Calculated properties

- Cd5SeTe4 (space group I-4): DFT (r2SCAN) V/N 34 Å3/atom
- NaCuTiF6 (space group P312): PBE0 median ħω of optical transitions 8.724 eV
- In2MnTeO8 (space group Cmmm): DFT (PBEsol) (remark: doubtful: the gap is so narrow that the bands may be inverted) directionally averaged hole effective mass (harmonic mean) 4.636 m0
- TiMoC2 (space group R3m): DFT (LDA) average DOS within approximately ±0.4 eV of the Fermi level 0.099 states/eV per atom
- La2AuZn4Al3 (space group P-4m2), neutral La_{Al} center (4-fold site), 30-atom cell: DFT (r2SCAN) average DOS within approximately ±0.4 eV of the Fermi level 0.401 states/eV per atom
- alpha-BiFeO3, Hf_{Bi} center, 1 in 6: DFT (PBEsol) (remark: doubtful) net μ_spin per cell 0.069 μ_B, maximum local spin moment 3.520 μ_B
- Mg2Y3Au2AgIn (space group Amm2): PET-OMat-S (machine-learned potential) (remark: doubtful: it relaxed to a cell whose proportions differ from the given one's by over 8%) E_f -0.6 eV/atom
- PdNiSn2 (space group P4mm): DFT (PBEsol) V/N 18 Å3/atom